{"compound": "gaseous NbO(OH)2⁻", "system": "singlet, anion of: dihydroxooxoniobium", "method": "ωB97M-V//ωB97X-D3(BJ)", "electronic energy difference (triplet minus singlet) [eV]": 0.44}
{"compound": "gaseous MoO2F⁻", "system": "singlet, anion of: fluorodioxomolybdenum", "method": "PBE0-D3(BJ)//ωB97X-D3(BJ)", "electronic energy difference (triplet minus singlet) [eV]": 0.06}